First-principles data

Within r2SCAN meta-GGA, Nb4Au3 (No. 191) is found to have an elastic stiffness c33 of 335.2 GPa, an elastic stiffness c44 of 77.86 GPa, a polycrystalline Poisson's ratio ν (Hill average) of 0.338, a longitudinal acoustic velocity (polycrystalline average) of 4.713 km s⁻¹, a vt (polycrystal) of 2.330 km s⁻¹ and an elastic Debye temperature θD of 298.0 K.
Within r²SCAN+rVV10, Mg4SnS3Te2 (No. 160) is found to have an electron effective mass of 0.31 m₀.
Within PET-OMat-S (machine-learned potential), NbW4Cr5 (P4/mmm) is found to have a Voigt–Reuss–Hill shear modulus of 111.5 GPa, a Young's modulus (Voigt–Reuss–Hill average) of 291.8 GPa, an elastic stiffness c11 of 454.2 GPa, an elastic stiffness c12 of 156.1 GPa, an elastic stiffness c13 of 152.9 GPa and an elastic stiffness c33 of 445.3 GPa.
Within GFN1-xTB (tight binding), Al4NP2As (Pmm2) is found to have a bulk modulus B0 of 73 GPa.